When gaseous tBuCOOH (name: pivalic acid) is calculated with binary-encounter-Bethe (BEB) theory on Hartree-Fock orbitals with an ωB97M-V threshold (remark: not checked against measurements), the incident electron energy at maximum ionization cross section is 84 eV. We ran r²SCAN+rVV10 on Pca21-phase HfO2 doped with 6.25% La and 6.25% Y (cation-site basis) and containing 3.12% compensating O vacancies (O-site basis) (zero external stress, single Hf28La2Y2O62 SQS cell, lowest-lying free (unconstrained) switching path found, 32-f.u. cell) and found that its cell volume per cation at the saddle point is 34.04 Å³ and its calculated Eg (at the transition state) is 4.40 eV. When the gas-phase reaction Si(NMe2)3(OEt) → Si(NMe2)3 + OEt is calculated with CCSD(T)//PBE0-D3(BJ) (remark: not checked against measurements), the reaction enthalpy for bond cleavage at 298 K is 514.3 kJ/mol. When gaseous Ti(allyl)Cl3 (name: (allyl)trichlorotitanium) is calculated with ωB97M-V without VV10//ωB97X-D3(BJ), the net dipole moment is 4.07 D. We ran HSE06 ΔSCF on r²SCAN+rVV10 geometries on a surface Zn atom (bonded to 3 O; 3.0 Å below the surface's top heavy atom) of clean amorphous InGaZnO4 surface (remark: its lab check passed, but had no case like this; one small patch, and a learned potential made the glass) and found that its Zn 2p3/2 core-level shift with respect to the substrate line is 0.33 eV. When a single O vacancy in the near-interface region of an amorphous Al2O3/(-201)-oriented β-Ga2O3 structure (at a depth of 1.1 Å in amorphous Al2O3 from interface 1) is calculated with r2SCAN meta-GGA (remark: one site in one model; shallow levels aren't counted; a lower structure may be missing), the stable charge with the Fermi level at the VBM of β-Ga2O3 is 2 e and the stable charge with the Fermi level at the CBM of β-Ga2O3 is 0.00 e. We ran r²SCAN+rVV10 on SiMe3(NEt2) adsorbed on amorphous HfO2 with 6.7 OH per nm² (not dissociated, surface concentration 0.84E14 cm-2) (remark: one small patch, and a learned potential made the glass) and found that its surface deformation energy is 0.07 eV, its adsorbate preparation energy is 0.11 eV, its interaction energy of the deformed adsorbate and surface is -1.28 eV and its E_ads,nl (nonlocal dispersion part of the adsorption energy) is -0.60 eV. When anatase-phase TiO2 in which 1 La and 1 Sb replace Ti atoms in a cell of 8 formula units (lowest-energy configuration found, zero stress) is calculated with r²SCAN+rVV10 (remark: this method missed its lab check; the rutile cell is partly reconstructed; functionals give different forms of the rutile cell; these methods wrongly put other TiO2 phases below rutile), the ΔE vs. rutile is -9.9 meV per formula unit. When an oxygen interstitial neighboring an oxygen interstitial (O_i–O_i) in ordered Hf0.5Zr0.5O2 in #7 (spin-1/2 center of approximate C1 symmetry in the +1 charge state, polar o-phase, Hf and Zr ordered on alternate (001) planes) is calculated with r²SCAN on HSE06 geometries (remark: this charge is never the stable one), the total hafnium spin population is -0.01 electrons, the total oxygen spin population is 1.02 electrons and the total zirconium spin population is -0.01 electrons. When a V_O in a TiN(001)-electrode stack of amorphous ZrO2 (in the a-ZrO2 dielectric, 6.0 Å from the terminating plane of the electrode at interface 1, first shell of 3 Zr, density per area 8.6×10¹³ cm⁻²) is calculated with HSE06 hybrid DFT (remark: one site in one model; only metastable here), the charge state adopted at the electrode's Fermi energy is 2 e, the Bader charge transfer from defect to electrode, in electrons gained by the electrode is 0.82 and the shortest Zr···Zr distance across the vacancy site is 3.72 Å. We ran r²SCAN+rVV10 on the etch step Br2(g) → Br (on 1 Mg) + Br (on 1 O) (Br2 breaking its Br-Br bond) on bare MgO(100) (1.41 nm² cell) and found that its ZPE(TS) − ZPE(adsorbed reactant) is -0.01 eV, its ΔZPE (separated reactants → TS) is 0.00 eV and its zero-point contribution to the adsorption energy of the reactant is 0.01 eV. We ran rev-vdW-DF2 on solid Zn2(C10H12NO)2(Et)2 (C10H12NO has SMILES CC(C)N=c1cccccc1[O-]) (molecular crystal, space group P-1, 1 formula unit per primitive cell) and found that its mean Zn-N bond length is 1.994 Å, its mean Zn-O bond length is 2.148 Å, its mean Zn-C bond length is 1.971 Å, its min. intermol. H-H dist. is 2.05 Å, its shortest intermolecular C···H distance is 2.78 Å and its min. intermol. C-C dist. is 3.44 Å. We ran DD-PBE0 on HSE06 geometries on arsenic incorporated on the oxygen sublattice (As_O) in monoclinic Ga2O3 (charge 0, spin 1/2, on the O site with 3 Ga at a mean 1.91 Å, about Cs symmetry, nucleus: O with 3 Ga at 1.86 to 1.95 Å, 2.81 Å from the atom with the most spin, mean of 2 alike) (remark: this charge is never the stable one) and found that its ¹⁷O isotropic hyperfine coupling constant is -42.9 MHz, its anisotropic ¹⁷O hyperfine coupling constant b (A∥ = a + 2b) is -9.57 MHz, its ¹⁷O quadrupole coupling constant is 5.37 MHz and its spin density integrated over the atom's Voronoi cell is 0.064 electrons. When a C atom (in C4HF6; bonded to 2 F and C) of reacted hexafluorobutadiene (turned into C4HF6 (with H from the slab, on Ru)) on Ru(0001), with a full layer of H in fcc hollows (coverage 0.99 per nm²) is calculated with r²SCAN ΔSCF on r²SCAN+rVV10 geometries (remark: its lab check passed, but had no case like this; other products may be lower), the C 1s XPS peak position on a Fermi-referenced binding-energy scale calibrated with one measured line is 288.25 eV. We ran transition-state theory on rev-vdW-DF2//r²SCAN+rVV10 on HfCl4 adsorbed on a full inhibitor layer of butanethiol (bound by BuSH + OH* → C4H9S* + H2O; 3.1 per nm²) on amorphous Ta2O5 with 4.7 OH per nm² (1.27 nm² cell) (remark: not checked against measurements; one patch of a glass that a learned potential made; the slab has a lower form; with estimated vibrations) and found that its Arrhenius activation energy for molecular desorption (250 °C) is 1.16 eV, its log10 k_des (k_des in s⁻¹) for desorption of the intact molecule at 150 °C is 3.7, its log10 k_des (k_des in s⁻¹) for desorption of the intact molecule at 250 °C is 6.3 and its log10 k_des (k_des in s⁻¹) for desorption of the intact molecule at 350 °C is 8.1. When the gas-phase reaction Al(CH2Ph)Cl2 → AlCl2 + CH2Ph is calculated with a collision-limit estimate on ωB97M(2)//PBE0-D3(BJ) (remark: not checked against measurements), the log₁₀ of the upper-bound high-pressure-limit rate coefficient in s⁻¹ at 200 °C is -13.7, the log₁₀ of the upper-bound high-pressure-limit rate coefficient in s⁻¹ at 300 °C is -7.9 and the log₁₀ of the upper-bound high-pressure-limit rate coefficient in s⁻¹ at 400 °C is -3.9.